r²SCAN gives Pm(SO4)F in Pnma, No. 62 an energy spacing of the two uppermost valence bands of 0.00 eV.
r2SCAN+rVV10 gives sodium strontium bismuth phosphide (Na3Sr3Bi2P) in P-62m, No. 189 an energy spacing of the two uppermost valence bands of 0.27 eV.
r2SCAN+rVV10 gives intermetallic CsKNaBi in P-3m1, No. 164 an energy spacing of the two uppermost valence bands of 0.00 eV.
r²SCAN gives silver zinc scandium chloride (AgZnScCl6) in P-31c, No. 163 an energy spacing of the two uppermost valence bands of 0.00 eV.
r2SCAN+rVV10 predicts that cesium copper telluride (CsCuTe) in C2/m, No. 12 has an energy spacing of the two uppermost valence bands of 0.69 eV.
r2SCAN+rVV10 gives C8H14B2F8N2 in P2_1/c, No. 14 an energy spacing of the two uppermost valence bands of 0.00 eV.
r2SCAN+rVV10 gives C13H9ClN4OS in P-1, No. 2 an energy spacing of the two uppermost valence bands of 0.22 eV.
r2SCAN+rVV10 gives francium potassium yttrium iodide (Fr2KYI6) in Fm-3m, No. 225 an energy spacing of the two uppermost valence bands of 0.00 eV.